{"formula": "the gas-phase ion-pair formation e⁻ + WI3 → WI2⁺ + I⁻ + e⁻", "xc": "CCSD(T)//ωB97X-D3(BJ)", "remark": "not checked against measurements", "thermochemical threshold energy at 0 K [eV]": 7.68}
{"formula": "the gas-phase dissociative ionization e⁻ + Si2H3 → SiH2Si + H⁺ + 2 e⁻", "case": "parent molecule: disilenyl radical", "xc": "r2SCAN-D4//ωB97X-D3(BJ)", "remark": "not checked against measurements", "thermochemical threshold energy at 0 K [eV]": 16.53}